Formula, Space group, Case, Method, Remark, Enthalpy of formation [eV per atom]
Lu₂Si₂O₇, Fd3̄m, -, MACE-MPA-0 (machine-learned potential), -, -3.31
Ge₂Ga₂S₅, P3̄m1, -, DFT (LDA), doubtful: it includes the strain energy of another functional's geometry, -0.53
CsAuF4, P4/mmm, -, r2SCAN+rVV10, doubtful: it includes the strain energy of another functional's geometry, -1.84
Ta₂V₂CrRh, P1̄, -, DFT-r2SCAN, -, -0.12
Pt₃CuAl₂, P3m1, -, DFT-HSE06, -, -0.62
Sc₃Hf₂TaRu₆, Cmmm, -, DFT-PBEsol, -, -0.66
ZrScTi₂Ni₈Al₄, I4/mmm, -, DFT-PBEsol, -, -0.64
C₈H₁₄O₆S₂, P1̄, -, DFT (LDA), doubtful: it includes the strain energy of another functional's geometry, -0.60
SrCaPt₆Ga₄, P6/mmm, -, r2SCAN-L, -, -0.88
WRhPd₆, P4/mmm, -, DFT-HSE06, doubtful: it includes the strain energy of another functional's geometry, -0.03
Sn₄GeTe₅, I4/mmm, -, PET-OMAD-S (machine-learned potential), -, -0.24
BaCu₂BiSb, Pmmn, -, PET-OMat-S (machine-learned potential), -, -0.41
CaPt₂AlSn, P4/nmm, -, DFT-PBEsol, -, -0.85
Co₃P, I4̄, -, SevenNet-l3i5 (machine-learned potential), -, -0.39
KYIn₂Cl₆, R3, R3 order with 70% unlike pairs, DFT-r2SCAN, -, -1.88
Ga₄Al₃P₂As₅, Imm2, -, vdW-DF2, doubtful: it includes the strain energy of another functional's geometry, -0.47